[PET-OMat-S (machine-learned potential)] TiVGe [I4/mmm], (001) surface, 6.9 Å film: surface energy σ = 1.48 J m⁻²